DFT results

The recoil ejection of F from the surface of rearranged form of amorphous InGaZnO4 with OH, then modified (added HF: 5.2 per nm²) (kick along the outward normal to the F atom, which has 1 F-Zn bond to the surface and lies 0.69 Å below the highest atom, 1.16 nm² cell at 0 K, one trajectory after a recoil of 6.383 eV) was studied in r2SCAN molecular dynamics (remark: the fragment may still share charge with the slab where its flight was stopped; a learned potential made the glass), where its magnetisation integrated within the F's atomic spheres at t = 56.75 fs equals 0.28 μ_B, its magnetisation integrated within the F's atomic spheres at t = 67.25 fs equals 0.34 μ_B and its magnetisation integrated within the F's atomic spheres at t = 79.25 fs equals 0.40 μ_B.